Computed values

MgZn₆O₇ in R3m, No. 160, neutral vacancy on the Zn sublattice (site 3 of 6), 42-atom simulation cell / PBE0 (remark: doubtful: the run may have ended in a false, metastable or unconverged electronic or spin state) / theoretical largest energy gap near the Fermi level 1.107 eV
Ge₅Si₇ in P4̄m2, No. 115 / GW (G0W0@PBEsol) / theoretical largest energy gap near the Fermi level 0.676 eV / theoretical occupied-unoccupied gap 0.676 eV
Ru₃Te₈ in R3̄, No. 148, neutral antisite Ru on the Te sublattice (3-fold site), 33-atom simulation cell / HISS / theoretical largest energy gap near the Fermi level 0.223 eV / theoretical occupied-unoccupied gap 0.019 eV
SrHfV₂O₈ in P3̄m1, No. 164, neutral native vanadium interstitial, 36-atom simulation cell / HISS (remark: doubtful) / theoretical largest energy gap near the Fermi level 3.225 eV